Computed values

When the Y-Pb compound YPb [I4_1/amd] is calculated with derived from the RPA on formation and cohesion (on PBEsol's orbitals), the E_form(RPA) of the compound, normalized to one Pb atom is -1.27 eV.